DFT results

We ran rev-vdW-DF2 on the band of the bend of OH bonded to Ru and Si (mixed with the Si-O stretch of O bonded to Ru and Si; one mode per cell) at the reacting site after the step O-Ru(EtCp)* + N2H4 → O-Ru(NHNH2)* + EtCpH (earlier: Ru(EtCp)(dmpd) binds at O-H and loses dmpd as Hdmpd; dmpd = 2,4-dimethylpentadienyl) on alpha-cristobalite SiO2 (101) surface carrying 4.9 × 10¹⁴ single silanols/cm² (slab model with a cell area of 1.6 nm²) (remark: not checked against measurements; the product may have lower forms) and found that its infrared intensity per cell for polarization perpendicular to the surface is 44 km/mol.
When the band of the free N-H stretch of hydrogen-bonded NH2 bonded to Hf and Si (one mode per cell) at the reacting site after the step N-H* + Hf(NMe2)4 → N-Hf(NMe2)3* + HNMe2 on β-Si3N4(10-10) with 4.5 NH2/nm² and 4.5 NH/nm² (slab model with a cell area of 1.3 nm²) is calculated with PBEsol (remark: not checked against measurements; the product may have lower forms), the infrared intensity per cell for polarization perpendicular to the surface is 0.4 km/mol.
We ran rev-vdW-DF2 on the band of the C-H stretch of CH3 bonded to Mo and Si (the 3rd highest in wavenumber of 3 such; one mode per cell) at the reacting site after the step SiHMe3 → SiMe3* + H* on bare Mo(110) (1.1 nm² cell) (remark: not checked against measurements; the product may have lower forms) and found that its infrared intensity per cell for polarization perpendicular to the surface is 0.3 km/mol.
We ran PBEsol on the band of the bend of GeH bonded to three Si (2 modes per cell) at the reacting site after the step O-H* + HfCl4 → O-HfCl3* + HCl on Si0.5Ge0.5(100), with OH on each dimer's Si and H on its Ge, on alternate sides of the row (1.2 nm² cell) (remark: not checked against measurements; one random arrangement of the alloy; the product may have lower forms) and found that its infrared intensity per cell for polarization perpendicular to the surface is 0.7 km/mol.
When the band of the umbrella of CH3 bonded to N (one mode per cell) at the reacting site after the step NMe2* → MeN=CH2* + H* (earlier: NMe2 is adsorbed alone) on bare Ru(0001) (1.0 nm² cell) is calculated with rev-vdW-DF2 (remark: not checked against measurements; the product may have lower forms), the infrared intensity per cell for polarization perpendicular to the surface is 0.0 km/mol.
When the band of the symmetric C-H stretch of CH2 bonded to Al and C (one mode per cell) at the reacting site after the step O-H* + AlEt3 → O-AlEt2* + C2H6 on hydroxylated monoclinic HfO2(-111), with 2.3 terminal OH and 2.3 bridging OH per nm² (1.3 nm² cell) is calculated with PBEsol (remark: not checked against measurements; the product may have lower forms), the infrared intensity per cell for polarization perpendicular to the surface is 5.7 km/mol.
We ran r²SCAN+rVV10 on the band of the Si-H stretch of SiH bonded to Ge and two Si (one mode per cell) at the reacting site after the step H* + H* → H2(g) (at two bonded surface atoms (Si-H and Ge-H)) on Si(110) covered with adsorbed H (slab model with a cell area of 1.3 nm²) (remark: not checked against measurements; the product may have lower forms) and found that its infrared intensity per cell for polarization perpendicular to the surface is 10 km/mol.
When the band of the bend of OH bonded to two Al (mixed with the bend of OH bonded to two Al and Ru; the lower in wavenumber of 2 such; one mode per cell) at the reacting site after the step O-H* + Ru(EtCp)2 → O-Ru(EtCp)* + EtCpH on (0001)-oriented α-Al2O3 with a hydroxylated surface (15.3 bridging OH sites/nm²) (slab model with a cell area of 1.4 nm²) is calculated with PBEsol (remark: not checked against measurements; the product may have lower forms; less sure, as it couples to atoms that were held; rough, from few k-points), the integrated IR absorption intensity per cell, summed over both in-plane polarisations is 66 km/mol.
When the band of the Si-O stretch of O bonded to Ga and Si (mixed with the Ga-O stretch of O bonded to Ga and Si; one mode per cell) at the reacting site before the step O-SiH2(NHtBu)* + H2O → O-SiH2(OH)* + tBuNH2 (earlier: SiH2(NHtBu)2 binds at O-H and loses NHtBu as tBuNH2) on a-InGaZnO4 surface at a coverage of 6.9 OH/nm² (slab model with a cell area of 1.2 nm²) is calculated with PBEsol (remark: not checked against measurements; one small patch, and a learned potential made the glass; rough, from few k-points), the integrated IR absorption intensity per cell, summed over both in-plane polarisations is 490 km/mol.